Simulation summary

Within DFT-HSE06, Se_N at an interfacial N dangling bond with three Ga back-bonds in SiO2 on the polar faces of GaN (1.1 Å into the GaN from interface 2, the N face, (000-1), of GaN against SiO2) (remark: one site in one model; this method missed its lab check) is found to have an isotropic Se-77 hyperfine coupling constant of the atom with the largest spin density, charge state +1 of 937.0 MHz.